Computed values

At the r2SCAN+SOC level, CrCo₃Ni₄ [I4/mmm] shows a magnetic anisotropy constant of -0.0002 MJ/m³ and a magnetic anisotropy energy of 0.00 meV per magnetic atom.
According to r2SCAN+SOC, Hf₂ZrTaFe₈ [P3m1] has a magnetic anisotropy constant of 0.11 MJ/m³ and a magnetic anisotropy energy of 0.015 meV per magnetic atom.
At the r2SCAN+SOC level, Ti₄CoCu [P4/mmm] shows a magnetic anisotropy constant of -0.024 MJ/m³ and a magnetic anisotropy energy of -0.014 meV per magnetic atom.
According to r2SCAN+SOC, Co₂NiGa₄ [I4/mmm] has a magnetic anisotropy constant of -0.45 MJ/m³ and a magnetic anisotropy energy of -0.13 meV per magnetic atom.
At the r2SCAN+SOC level, BaCoSn [P4/nmm] shows a magnetic anisotropy constant of 0.034 MJ/m³ and a magnetic anisotropy energy of 0.018 meV per magnetic atom.
At the r2SCAN+SOC level, TaCrB4 [P6/mmm] shows a magnetic anisotropy constant of -1.36 MJ/m³ and a magnetic anisotropy energy of -0.44 meV per magnetic atom.
At the r2SCAN+SOC level, TiNi14Ga [P4/mmm] shows a magnetic anisotropy constant of 0.49 MJ/m³, a magnetic anisotropy energy of 0.045 meV per magnetic atom, a magnetic anisotropy field of 2.5 T, a magnetic hardness parameter of 1.58 and a bound on the energy product of 49 kJ/m³.
At the r2SCAN+SOC level, FeNi₁₄As [P4/mmm] shows a magnetic anisotropy constant of 0.24 MJ/m³, a magnetic anisotropy energy of 0.017 meV per magnetic atom, a magnetic anisotropy field of 0.74 T, a magnetic hardness parameter of 0.67 and a bound on the energy product of 131 kJ/m³.
According to r2SCAN+SOC, CaMgNi10 [Pmmm] has a magnetic anisotropy constant of 0.78 MJ/m³, a magnetic anisotropy energy of 0.075 meV per magnetic atom, a magnetic anisotropy field of 5.0 T, a magnetic hardness parameter of 2.54 and a bound on the energy product of 30 kJ/m³.
According to r2SCAN+SOC, MnPd5Sn [P4/mmm] has a magnetic anisotropy constant of -0.063 MJ/m³ and a magnetic anisotropy energy of -0.046 meV per magnetic atom.
According to r2SCAN+SOC, C₁₂H₂₄MnN₆O₈ [P1̄] has a magnetic anisotropy constant of 0.0014 MJ/m³ and a magnetic anisotropy energy of 0.0038 meV per magnetic atom.
At the r2SCAN+SOC level, MnCo₄Ga₃ [Pmmm] shows a magnetic anisotropy constant of 0.35 MJ/m³, a magnetic anisotropy energy of 0.041 meV per magnetic atom, a magnetic anisotropy field of 1.4 T, a magnetic hardness parameter of 1.06 and a bound on the energy product of 78 kJ/m³.
At the r2SCAN+SOC level, MgCoSn [P4/nmm] shows a magnetic anisotropy constant of 0.46 MJ/m³ and a magnetic anisotropy energy of 0.16 meV per magnetic atom.
According to r2SCAN+SOC, Cs₂LiMoF₆ [Fm3̄m] has a magnetic anisotropy constant of -0.0076 MJ/m³ and a magnetic anisotropy energy of -0.0077 meV per magnetic atom.
According to r2SCAN+SOC, Tl₂InVF₆ [P1̄] has a magnetic anisotropy constant of 0.0099 MJ/m³ and a magnetic anisotropy energy of 0.011 meV per magnetic atom.
According to r2SCAN+SOC, SrFeF₅ [C2/c] has a magnetic anisotropy constant of 0.068 MJ/m³ and a magnetic anisotropy energy of 0.047 meV per magnetic atom.
According to r2SCAN+SOC, AlTiV2O6 [R3] has a magnetic anisotropy constant of -0.25 MJ/m³ and a magnetic anisotropy energy of -0.078 meV per magnetic atom.
At the r2SCAN+SOC level, Co₂Sn₃ [P6₃/mmc] shows a magnetic anisotropy constant of -2.26 MJ/m³ and a magnetic anisotropy energy of -0.66 meV per magnetic atom.
At the r2SCAN+SOC level, Ti₃Fe₈Sn [R3m] shows a magnetic anisotropy constant of -0.13 MJ/m³ and a magnetic anisotropy energy of -0.017 meV per magnetic atom.
At the r2SCAN+SOC level, C₂H₇GdO₈S [P1̄] shows a magnetic anisotropy constant of 0.047 MJ/m³ and a magnetic anisotropy energy of 0.051 meV per magnetic atom.
According to r2SCAN+SOC, Cr₄TiTe₈ [P3̄m1] has a magnetic anisotropy constant of 0.67 MJ/m³, a magnetic anisotropy energy of 0.35 meV per magnetic atom, a magnetic anisotropy field of 4.1 T, a magnetic hardness parameter of 2.25 and a bound on the energy product of 33 kJ/m³.
At the r2SCAN+SOC level, quaternary Heusler MnFeCoGa [F4̄3m] shows a magnetic anisotropy constant of -0.37 MJ/m³ and a magnetic anisotropy energy of -0.037 meV per magnetic atom.
According to r2SCAN+SOC, Ti₆FeRh [I4/mmm] has a magnetic anisotropy constant of -0.12 MJ/m³ and a magnetic anisotropy energy of -0.094 meV per magnetic atom.
According to r2SCAN+SOC, SrMnGe₃ [P6₃/mmc] has a magnetic anisotropy constant of 0.15 MJ/m³, a magnetic anisotropy energy of 0.092 meV per magnetic atom, a magnetic anisotropy field of 1.2 T, a magnetic hardness parameter of 1.41 and a bound on the energy product of 19 kJ/m³.
At the r2SCAN+SOC level, Hf₆FeAl₂ [P6̄2m] shows a magnetic anisotropy constant of 0.92 MJ/m³ and a magnetic anisotropy energy of 1.0 meV per magnetic atom.
At the r2SCAN+SOC level, Rb₃Mn₂Cl₂F₅ [I4/mmm] shows a magnetic anisotropy constant of -0.028 MJ/m³ and a magnetic anisotropy energy of -0.020 meV per magnetic atom.
According to r2SCAN+SOC, CrNi4Ru [C2/m] has a magnetic anisotropy constant of 0.051 MJ/m³ and a magnetic anisotropy energy of 0.022 meV per magnetic atom.
At the r2SCAN+SOC level, Ni₄Pt₃ [R3] shows a magnetic anisotropy constant of -0.68 MJ/m³ and a magnetic anisotropy energy of -0.095 meV per magnetic atom.
At the r2SCAN+SOC level, LaFeGa₂ [Cmmm] shows a magnetic anisotropy constant of 0.18 MJ/m³ and a magnetic anisotropy energy of 0.094 meV per magnetic atom.
At the r2SCAN+SOC level, CoNiPt [I4mm] shows a magnetic anisotropy constant of 0.065 MJ/m³ and a magnetic anisotropy energy of 0.0076 meV per magnetic atom.
At the r2SCAN+SOC level, LaScNi₁₀ [Pmmm] shows a magnetic anisotropy constant of 0.22 MJ/m³, a magnetic anisotropy energy of 0.021 meV per magnetic atom, a magnetic anisotropy field of 2.0 T, a magnetic hardness parameter of 1.94 and a bound on the energy product of 14 kJ/m³.
According to r2SCAN+SOC, MnIr₂Zn [Fm3̄m] has a magnetic anisotropy constant of 22.5 MJ/m³ and a magnetic anisotropy energy of 7.6 meV per magnetic atom.